Crystal	Space group	Case	Method	Remark	Result	lab value
PbO	-	sheet, +0.5% uniaxial strain along a shortest lattice vector	PBE0@PBE	-	calculated band-gap energy 4.48 eV	-
Cr2MnFe	P4/mmm	-	DFT-PBE	doubtful	E_form 0.11 eV per atom	-
rock-salt PbSe	No. 225	-	LDA (VWN)	doubtful: the gap is so narrow that the bands may be inverted	mh* (harmonic average over directions) 0.110 m₀	hole mass = 0.34 m_e (halite)
InAlO3	R3c	+1% uniaxial strain along [1-100]	SCAN	-	calculated band-gap energy 3.02 eV	-
YPb2TaO6	No. 38	+1.5% axial strain in the [010] direction	PBE0	-	calculated band-gap energy 4.58 eV	-
RbTlBi2O4	No. 5	+2% axial strain in the [100] direction	MACE-MPA-0 (machine-learned potential)	-	total energy per atom referenced to zero strain 1.161 meV atom⁻¹; uniaxial stress (+ tensile, − compressive) 0.430 GPa	-
Sn3STe2	P-3m1	+1% uniaxial strain along [0001]	DFT-PBEsol	-	mean atomic volume 28.5 Å³/atom	-
AgTiCo6C2	No. 123	using the MgTiCo6C2 cell parameters	DFT-PBEsol	-	near-Fermi-level density of states (DOS, window half-width ≈ 0.2 eV) 0.767 states/eV per atom; spin polarisation near the Fermi level -50.65 %; highest spin moment of any atom 0.880 μB	-